When the hydrogen–zinc complex (H_i–Zn_Ga) in β-Ga2O3 (charge +1, spin 1/2, on the Ga site with 4 O at a mean 1.84 Å, about C1 symmetry, nucleus: Zn with 4 O at 1.84 to 2.04 Å, part of the defect, 2.01 Å from the atom with the most spin) is calculated with DFT-HSE06 (remark: the isotropic part lacks core polarization), the ⁶⁷Zn A-tensor principal value closest to zero is -11.1 MHz, the zinc-67 hyperfine interaction along the principal axis of intermediate coupling strength is -11.8 MHz and the zinc-67 hyperfine interaction along the principal axis of strongest coupling is -15.4 MHz.